Calculations on the band of the O-H stretch of OH bonded to Si (one mode per cell) at the reacting site after the step O-H* + MoCl5 → O-MoCl4* + HCl on α-cristobalite SiO2(101) with 4.9 single silanols per nm² (1.6 nm² cell) with r2SCAN+rVV10 (remark: the product may have lower forms) yield an average interatomic distance in the bonds that stretch of 0.962 Å and a Cartesian force constant of the bonded pair projected onto the bond axis of 49.8 eV/Å².
With DLPNO-CCSD(T)/CBS//B3LYP-D4 plus ωB97M-V/SMD solvation, we obtain for NH2OH-induced Si-O bond rupture in the SiF3-OSiH3 cluster model of SiO2 in aqueous media with the reagent's O as the donor atom (3 further explicit waters, etchant at 1 mol/L, associative path) (remark: this method missed its lab check) a Gibbs free energy of the third intermediate (adduct) relative to the separated reactants at 25 °C of -0.8 kJ mol⁻¹, a ΔG of adduct intermediate IM4 with respect to the separate reactants at 25 °C of 37.9 kJ mol⁻¹, a ΔG(INT5, adduct) at 25 °C relative to separated reactants of 26.0 kJ mol⁻¹, a ΔG(TS6, Si–O cleavage) vs. separated reactants at 25 °C of 28.5 kJ mol⁻¹ and a product-complex free energy at 25 °C, referenced to the free reactants of 2.2 kJ mol⁻¹.
Calculations on the reaction CoCp2 → Co(C5H5)* + C5H5* (dissociative adsorption) on Ru(0001) clean surface (1.01 nm² cell) with RPBE//r2SCAN+rVV10 (remark: not checked against measurements) yield a pre-reaction adsorption energy, negative when bound of 0.03 eV and a best-site reaction energy, separated reactants to product (best of the sites found) of -1.79 eV.
With DFT (r2SCAN), we obtain for Ge migration by the interstitial mechanism in NbSi2 in P6222 (remark: not checked against measurements) an energy barrier for migration parallel to [001] of 0.90 eV, an activation energy for migration in three dimensions of 1.27 eV, a highest saddle-point energy along the Ge diffusion path relative to bulk Ge of 4.55 eV, a ΔE (true interstitial − most stable form, on a host atom's site) of 0.38 eV and a diffusion barrier between interstitial sites, excluding paths that rest on a host atom's site of 1.70 eV.
With ωB97M-V/SMD//B3LYP-D4, we obtain for the aqueous cleavage of the In-O bond of [In(OH)3-OSi(OH)3]⁻ (a cluster model of a silicate of In) by H2O2 (keeping its O-O bond) (3 further explicit waters, etchant at 1 mol/L, a path on which the metal first binds the new group) (remark: this method missed its lab check; the change with temperature is unreliable; the metal has fewer neighbors than in many solids, so may react far more easily than its film; the metal may hold too few waters; ωB97M-V's barriers on metals are below measured ones; forms with a further bridge, which can be much lower, were left out) a ΔG‡ at 80 °C (maximum rise in G from the reactants or any prior minimum) of 41.1 kJ mol⁻¹ and a log10 of the per-bond transition state theory rate in s⁻¹ at 80 °C in 1 M etchant of 6.8.
Calculations on a Hf atom (bonded to 4 O, and to Mo of the surface) of intact adsorbed Hf(OiPr)4 on bare Mo(110) (coverage 0.65 per nm²) with PBEsol ΔSCF on r2SCAN+rVV10 geometries (remark: not checked against measurements; less sure for a transition metal in a compound) yield a core-level Hf 4f7/2 binding-energy shift (relative to Hf bonded to 4 O in gaseous Hf(OiPr)4, after adding the adsorbate-free surface's work function) of -1.04 eV.
With PBEsol on HSE06 geometries, we obtain for Si on Al's site next to Si on Al's site in θ-Al2O3 in C2/m (charge +1, spin 1/2, on the Al site with 4 O at a mean 1.77 Å and the Al site with 4 O at a mean 1.77 Å, about Cs symmetry, nucleus: Al with 6 O at 1.86 to 2.06 Å, 3.43 Å from the atom with the most spin, mean of 2 alike) (remark: this charge is never the stable one; the isotropic part lacks core polarization) an isotropic ²⁷Al HFCC of 28.2 MHz and a b(²⁷Al) = (A∥ − A_iso)/2 of 1.40 MHz.
Calculations on Ba on Hf's site next to Sr on Hf's site in monoclinic HfO2 in P21/c (charge -2, on the O site with 3 Hf at 2.04 to 2.14 Å, atom: Ba with 8 O at 2.35 to 3.29 Å, part of the defect) with HSE06 ΔSCF on r2SCAN geometries (remark: such values missed their lab check, which had only other elements) yield a ΔEB(Ba 3d) relative to Ba_Hf (q = -2) of 1.21 eV.